BaLaNpO6 (space group P-31c) by r2SCAN → energy separation between the two highest valence bands 0.10 eV
Rb$_2$LiAl$_3$H$_{12}$ (space group R$\bar{3}$m, #166) by r2SCAN → energy separation between the two highest valence bands 0.00 eV